We ran transition-state theory on ωB97M-V//r²SCAN+rVV10 on the reaction RuCpEt(CO)2 → Ru(C5H5)Et(CO)* + CO (RuCpEt(CO)2 = dicarbonyl(cyclopentadienyl)(ethyl)ruthenium) on m-ZrO$_{2}$($\bar{1}$11) hydroxylated with 4.5 bridging OH nm⁻² (1.33 nm² slab cell, gas phase at 10 Pa) (remark: r2SCAN+rVV10 missed its lab check on sticking probabilities; with estimated vibrations) and found that its log10(r$_{net}$ / s⁻¹) per site at 150 °C, competing reactions neglected is -11.8, its log10(r$_{net}$ / s⁻¹) per site at 250 °C, competing reactions neglected is -9.8, its log10(r$_{net}$ / s⁻¹) per site at 350 °C, competing reactions neglected is -8.4 and its log10(r$_{net}$ / s⁻¹) per site at 450 °C, competing reactions neglected is -7.4. When the gas-phase dissociative ionization e⁻ + MoCl(NMe2) → Mo(NMe2) + Cl⁺ + 2 e⁻ is calculated with PBE0-D3(BJ)//ωB97X-D3(BJ) (remark: not checked against measurements), the minimum energy thermochemically required for the reaction at 0 K is 17.53 eV. We ran r²SCAN with HSE06 band edges on silver on the germanium site in ordered Ge$_{0.25}$Si$_{0.75}$ (P$\bar{4}$m2, #115) (atomically ordered alloy, growth limit most favourable to defect formation, silver and germanium chemical potentials of 0 and 0 eV, respectively, measured from the elements) (remark: not checked against measurements) and found that its formation energy E$_{f}$ of the defect with charge 0 for a Fermi level at the top of the valence band is 2.70 eV, its formation energy E$_{f}$ of the defect with charge -1 for a Fermi level at the top of the valence band is 3.33 eV and its defect formation energy at mid-gap is 2.70 eV. We ran DFT-LDA on Gd,Ge-codoped polar orthorhombic (Pca2_1) ZrO$_{2}$ with Gd on 6.25% and Ge on 3.12% of the cation sites and compensating vacancies on 1.56% of the O sites (fully relaxed at zero stress, one Zr$_{29}$Gd$_{2}$GeO$_{63}$ special quasirandom structure, uniform switching path that exchanges the polar and spacer layers) (remark: not checked against measurements) and found that its polarization switching barrier is 31.2 meV per formula unit, its energy of the switched state relative to the initial state, with the dopant sites unchanged is 24.4 meV per formula unit and its spontaneous polarization P$_{s}$ (half the switched charge along c) is 47.4 μC cm⁻². We ran scalar-relativistic r²SCAN on an isolated pair of neutral Co and Sb atoms (lowest electronic state found, positive if the Sb end is positive) and found that its net electric dipole at a pair distance of 1.3 Å is -0.16 D, its net electric dipole at a pair distance of 1.4 Å is 0.12 D, its net electric dipole at a pair distance of 1.5 Å is -0.32 D, its net electric dipole at a pair distance of 1.6 Å is -0.96 D, its net electric dipole at a pair distance of 1.8 Å is -1.45 D and its net electric dipole at a pair distance of 2 Å is -1.85 D. When the [001] step on the (110) surface of Mo (Im$\bar{3}$m, #229) (unreconstructed, monatomic step, from vicinal (750), terrace width 13.3 Å) is calculated with DFT (PBEsol) (remark: the same calculation in r2SCAN+rVV10 missed its lab check), the energy to form one repeat length of step edge is 673 meV and the formation energy per unit length of step edge is 215.3 meV/Å. We ran r²SCAN+rVV10 on the reaction MoOF4 → MoOF3* + F* at a full inhibitor layer of acetic acid (bound by AcOH → C2H3O2* + ½ H2; 5.6 per nm²) on bare TiN(100) slab (1.78 nm² surface unit cell) (remark: not checked against measurements; other bonds change too; the inhibitors move aside, over an unknown barrier) and found that its energy change of reaction from isolated reactants to adsorbed products is -1.33 eV. We ran PBEsol at r²SCAN's lattice on selenium on a lattice site adjacent to nitrogen on a lattice site in Si (charge 0, C3v symmetry, local vibrational mode: the only one, 2-fold degenerate) and found that its harmonic wavenumber for a supercell of 64 lattice sites with single-k-point sampling is 652 1/cm. When an O atom (bonded to 1 In, 1 Ga and 2 Zn at 1.88 to 2.12 Å) in amorphous In-Ga-Zn-O (In:Ga:Zn = 1:1:2) (non-defective cell, melt-quench realization 2) is calculated with r²SCAN with semicore states (remark: such values missed their lab check; a learned potential made the glass), the ¹⁷O QCC (C_Q) is -2.54 MHz. When O-vacancy defect near the interface of an amorphous ZrO$_{2}$ film on amorphous Al$_{2}$O$_{3}$ (a-Al$_{2}$O$_{3}$ side, 0.9 Å from interface 1, local coordination 2 Al + 1 Zr) is calculated with HISS (remark: one site in one model; includes a wider rearrangement of the stack; not converged with the cell's size; a lower structure may be missing; the same calculation in HSE06 missed its lab check), the effective correlation energy U_eff at charge state +1 is -0.95 eV. We ran HSE06 (partly with r²SCAN force constants) + T-matrix and Boltzmann transport on a magnesium interstitial in β-Si$_{3}$N$_{4}$ (+2 charge state, 1 × 10²⁰ defects per cm³, excluding phonon scattering by free carriers) (remark: the same calculation in r2SCAN missed its lab check on dopants that give free carriers; the defect's scattering is probably a little low; this method makes the pure crystal's conductivity far too high; rough, as an atom is too loosely held to be harmonic) and found that its average phonon-defect scattering rate at 2 THz due to force-constant changes only is 0.48 ns⁻¹, its average phonon-defect scattering rate at 3 THz due to force-constant changes only is 5.7 ns⁻¹, its average phonon-defect scattering rate at 4 THz due to force-constant changes only is 5.5 ns⁻¹, its average phonon-defect scattering rate at 6 THz due to force-constant changes only is 14 ns⁻¹, its average phonon-defect scattering rate at 8 THz due to force-constant changes only is 37 ns⁻¹ and its average phonon-defect scattering rate at 12 THz due to force-constant changes only is 51 ns⁻¹. When O in-diffusion at Si-terminated TaSi$_{2}$(10$\bar{1}$2) (4.9 O/nm² (5/cell), weakest-bound adatom, surface → subsurface (≤ 2.15 Å deep), most stable site of each, rest on the surface) is calculated with RPBE on rescaled rev-vdW-DF2 geometries (remark: not checked against measurements; the saddle leads to a state with a displaced host atom), the overall activation barrier E$_{a}$ (not ZPE-corrected) is 1.56 eV. When the reaction Ta(C2H5)Br4* → TaBr4* + C2H5* on Al-terminated Al3Ta(110) is calculated with harmonic transition-state theory on r²SCAN+rVV10//rev-vdW-DF2 (remark: the same calculation in rev-vdW-DF2 missed its lab check on barriers; the barrier may be too low, as DFT didn't follow the whole path), the base-10 logarithm of the forward reaction rate constant in s⁻¹ at 200 °C is 8.1, the base-10 logarithm of the forward reaction rate constant in s⁻¹ at 300 °C is 8.9, the base-10 logarithm of the forward reaction rate constant in s⁻¹ at 400 °C is 9.5 and the log10 of the reverse rate coefficient in s⁻¹ per surface site at 300 °C, for unit coverages of the reacting species is 0.6. When gaseous TiI2⁻ (quartet, anion of: titanium diiodide) is calculated with ωB97X-D3(BJ) (remark: a ground state's spin is unsure), the zero-point energy is 0.029 eV. When gaseous CoFCl⁻ (anion of: chlorofluorocobalt) is calculated with ωB97M-V//ωB97X-D3(BJ), the multiplicity of the most stable spin state is 3. We ran r²SCAN+rVV10 on a free-standing (210) film of 26 cation layers cut from rock salt (Fm-3m) MgO (bare) (remark: not checked against measurements) and found that its avg. bond length (cation layer no. 13 from the surface, top/bottom avg.) is 2.093 Å. We ran rev-vdW-DF2//r²SCAN+rVV10 on an inhibitor layer of trimethoxy(phenyl)silane (bound by SiPh(OMe)3 + H* → SiC8H11O2* + CH4O) on amorphous SiO$_{2}$ surface bearing 4.1 OH groups per nm² (1.45 nm² surface unit cell) (remark: r2SCAN+rVV10 missed its lab check on layers' densities and losses; one patch of a glass that a learned potential made; the slab has a lower form; this layer may not form) and found that its saturation coverage, until sites run out or further molecules gain over 0.5 eV less than the first is 2.1 molecules per nm². When a lone rhodium adatom at a B step on Rh(111) whose edge has silicon in every second site is calculated with RPBE (remark: the added element's arrangement is assumed), the energy at the lower step edge relative to the terrace is -1.040 eV. We ran HSE06-D3(BJ)//r²SCAN+rVV10 on the reaction O-H* + SiH2Cl2 → O-SiH2Cl* + HCl on amorphous Al$_{2}$O$_{3}$ surface bearing 7.2 OH groups per nm² (1.11 nm² surface unit cell) (remark: r2SCAN+rVV10 missed its lab check on barriers; one patch of a glass that a learned potential made; other bonds change too; the saddle covers only part of the step; the slab has a lower form) and found that its transition-state energy referenced to the reactants at infinite separation is -1.04 eV. When one molecule of CH$_{4}$ on a freestanding graphene monolayer missing two fused six-membered rings (10 atoms), with one hydrogen atom on each of the 8 pore-edge atoms (TS geometry for crossing the membrane) is calculated with r²SCAN+rVV10, the centre-of-mass height above the mid-plane of the sheet is 0.25 Å, the lateral distance of the center of mass from the defect center is 0.17 Å, the net Bader charge on the molecule is 0.00 e, the shortest distance from the molecule's H to the sheet's H is 1.86 Å, the shortest contact distance d$_{min}$ from H in the molecule to C in the sheet is 2.48 Å and the longest C-H bond length in the molecule is 1.090 Å. When the Co(CO)$_{2}$ adsorbate on the CoSi(100) slab with mixed Co–Si termination and a pre-existing adlayer of 8.5 SiCl units per nm² (1.17 nm² surface supercell) is calculated with optB88-vdW//rev-vdW-DF2 (remark: the same calculation in rev-vdW-DF2 missed its lab check on clean surfaces; the layer rearranges into a higher form than its reference, and a lower one may exist; the search may have missed a lower arrangement of the layer), the ΔE$_{f}$ [Co(s), CH$_{4}$(g), H$_{2}$O(g), H$_{2}$(g) reference] is 3.17 eV and the change in adsorption energy relative to the clean surface (positive = weaker binding) is 1.08 eV. We ran ωB97M-V//ωB97X-D3(BJ) on the gas-phase dissociation Cu(acac)(NH3)⁺ → Cu(acac)⁺ + NH3 (acac: acetylacetonato) (remark: not checked against measurements; the double hybrid and the other functionals disagree) and found that its energy of dissociation at 0 K is 2.31 eV. We ran RPBE on a single Mn atom adsorbed on Ru(0001) (remark: the same calculation in r2SCAN+rVV10 missed its lab check on metal adatoms) and found that its adatom adsorption energy, E$_{ads}$ = E(slab+atom) − E(slab) − E(atom) is -3.055 eV. We ran HISS on an S vacancy with added 2 F near the interface of amorphous SiO2 on monolayer MoS2 (1.5 Å into the monolayer MoS2 from interface 1) (remark: one site in one model; includes a wider rearrangement of the stack; a broken-symmetry spin state; the defect moves or rebonds away from this site; not checked against measurements) and found that its energy released on binding 2 free F atoms at constant charge -1 is 7.08 eV.